Formula; Symmetry; Case; Functional; Theoretical band gap [eV]
L12 NiAu3; -; -; DFT-PBEsol; 0.00
SrZnAgSn2; I-4m2; using the SrMgAgSn2 cell parameters; WC; 0.00
CaAuZn2Si; I4mm; -; r2SCAN+SOC; 0.00
TiMoS4; R3m; -; HSE06+D3(BJ); 0.00